First-principles data

DFT-PBEsol gives BeCd3S2Se2 (space group R3m) a volume of 24 Å³ per atom.
DFT-HSE06 predicts that In3GaP3As (space group No. 6) (-1.5% biaxial strain parallel to (001)) has a lattice constant a of 5.757 Å, a lattice constant b of 4.061 Å, a lattice constant c of 8.360 Å, a density of 4.945 g/cm³, a mean distance to the nearest neighbour of 2.462 Å and a shortest distance from In to its first shell of neighbours of 2.522 Å.
r2SCAN+D3(BJ) predicts that Sr2PtO4 (space group No. 65) has a formation energy of -2.1 eV per atom.
DFT-PBEsol gives KCaBr3 (space group Cmcm) (-2.25% biaxial strain in the (001) plane) (remark: without LO-TO splitting) a highest zone-center phonon of 222 cm⁻¹.
vdW-DF-C09 predicts that Rb2MgCdF6 (space group No. 225) has an electron effective mass of 0.49 electron masses.
DFT-PBEsol gives Ti2TaSb (space group No. 123) an elastic Debye temperature of 372.0 K.
DFT-r2SCAN gives Sr2ZrO3F2 (space group No. 129) a density of 4.689 g/cm³, a mean distance to the nearest neighbour of 2.225 Å, a lattice constant a of 3.912 Å, a lattice constant c of 16.31 Å and a mean distance from the Zr site to its 5 nearest neighbours of 2.034 Å.
DFT-HSE06 gives Zn3Ga (space group No. 166) a density of states within about 0.2 eV of the Fermi level of 0.213 states/eV per atom and a mean Fermi velocity of 12.32 10⁵ m/s.
DFT-HSE06 gives TiWAl (space group No. 194) a lowest optical phonon at the zone centre (negative if imaginary) of 29.52 cm⁻¹.
DFT-PBEsol predicts that BaY (space group No. 164) has a resistivity from phonons at 300 K (in the basal plane) of 102.3 μΩ cm, a resistivity from phonons at 300 K (along c) of 101.2 μΩ cm, an electron-phonon coupling constant λ of 0.645 and an electrons' mean free path at 300 K of 2.631 nm.
DFT-HSE06 predicts that MgSc2In (space group P4/mmm) has a lowest optical phonon at the zone centre (negative if imaginary) of 139.0 cm⁻¹.
DFT (LDA) predicts that Hg3Sb2I2 (space group No. 2) has a lowest optical phonon at the zone centre (negative if imaginary) of 18.51 cm⁻¹.
PET-OMat-S (machine-learned potential) gives Ba2InO3Br (space group No. 129) (+2% biaxial strain parallel to (001)) an energy relative to the unstrained cell of 5.934 meV/atom and a mean in-plane stress, positive in tension of 2.265 GPa.
PET-MAD-S 1.6 (machine-learned potential) gives ScGaAl2N4 (space group No. 111) a lowest optical phonon at the zone centre (negative if imaginary) of 219.5 cm⁻¹, a mean lattice thermal conductivity at 300 K of 79.19 W/(m K), a lattice thermal conductivity across the c axis at 300 K of 79.71 W/(m K), a lattice thermal conductivity along the c axis at 300 K of 78.15 W/(m K) and a mean lattice thermal conductivity at 300 K with a single isotope of each element of 81.35 W/(m K).
optPBE-vdW predicts that MoW3Ir2Ni2 (space group Fmm2) has a density of states within about 0.4 eV of the Fermi level of 0.738 states/eV per atom and an energy of mixing from Mo2IrNi and W2IrNi in the Pmmm structure of -1.988 meV/atom.
DFT-HSE06 gives Pb2AlNbO6 (space group No. 87) (remark: without LO-TO splitting) a highest zone-center phonon of 829 cm⁻¹.
BLYP predicts that hexagonal zirconium monoxide has a lowest optical phonon at the zone centre (negative if imaginary) of 171.5 cm⁻¹.
SevenNet-0 (machine-learned potential) predicts that AgCuAsO4 (space group No. 82) has a bulk modulus of 44 GPa.
AM05 gives Ca2VO4 (space group No. 227) a magnetic moment of 0.1 μB per atom.
PET-MAD-S 1.6 (machine-learned potential) gives K3Zn2F7 (space group I4/mmm) (+2.4% biaxial strain in the (100) plane, other dimensions held) an energy relative to the unstrained cell of 6.893 meV/atom and a mean in-plane stress, positive in tension of 2.950 GPa.
PBEsol+DMFT predicts that YNbSe4 (space group No. 15) (-2% biaxial strain parallel to (010)) has a largest lasting moment of a d shell in the paramagnet of 0.000 μB, a largest instantaneous moment of a d shell of 1.664 μB and a mass enhancement of the quasiparticles of 1.046.
evGW0@r2SCAN predicts that NaCaCoH6 (space group No. 216) has a calculated smallest direct gap of 4.083 eV.
DFT-PBEsol gives Zr2N (space group Pnnm) a volume of 16 Å³ per atom.
DFT-r2SCAN predicts that Ba2LaTaSe6 (space group No. 148) has an electron effective mass of 0.43 electron masses.